PBEsol ΔSCF on r²SCAN+rVV10 geometries gives a C atom (in C9H27N3Sn; bonded to H, 2 C and Sn) of reacted Sn(iPr)(NMe2)3 (turned into C9H27N3Sn (with H2 from the slab, on O)) on (101) face of alpha-cristobalite SiO2 carrying 4.9 hydroxyls per square nanometre as single silanols (at a coverage of 0.61/nm²) (remark: not checked against measurements; other products may be lower) a core-level C 1s binding-energy shift (relative to C bonded to H, 2 C and Sn in gaseous Sn(iPr)(NMe2)3) of 0.43 eV.